DFT results

Crystal, Symmetry, Functional, Computed electronic band gap [eV]
monoclinic RhClBr₂, C2/m, HSE06+D3, 2.8